a-SiO2 slab with 4.1 surface OH per nm², reaction O-H* + Al(iBu)3 → O-Al(iBu)2* + isobutane (Al(iBu)3 = triisobutylaluminium), 1.45 nm² cell, gas at 10 Pa
functional: transition-state theory on rev-vdW-DF2//r²SCAN+rVV10
remark: this method missed its lab check on sticking probabilities; one patch of a glass that a learned potential made; the adsorbed and transition states count from slightly different forms of the surface; the reference surface relaxed to a lower form; the slab has a lower form
Arrhenius activation energy of the reaction from the adsorbed state at 250 °C: 0.27 eV
log k (base 10, k in s⁻¹) for the surface reaction from the adsorbed state at 250 °C: 9.1

amorphous Si3N4 with 4.3 NH2 and 4.3 NH per nm², reaction N-H* + hexyne → N-(hexyne·H)* (hexyne = 3-hexyne), 1.16 nm² cell, gas at 10 Pa
functional: transition-state theory on HSE06-D3(BJ)//r²SCAN+rVV10
remark: r2SCAN+rVV10 missed its lab check on sticking probabilities; its edge-sharing tetrahedra may be unusually reactive; one patch of a glass that a learned potential made; the slab has a lower form
Arrhenius activation energy of the reaction from the adsorbed state at 250 °C: 1.96 eV
log k (base 10, k in s⁻¹) for the surface reaction from the adsorbed state at 250 °C: -7.8
common logarithm of the rate coefficient for the reverse process (per second) at 250 °C: -13.2
log10 of the reactive uptake coefficient at 250 °C: -17.7